Calculated properties

| formula | symmetry | system | method | net spin magnetization integrated over the cell [μB] | maximum local spin moment [μB] |
|---|---|---|---|---|---|
| In7GaTe3Se5 | P3m1 | neutral Te-on-In antisite (site 2 of 7), 48-atom cell | rVV10 | 1 | 0.251 |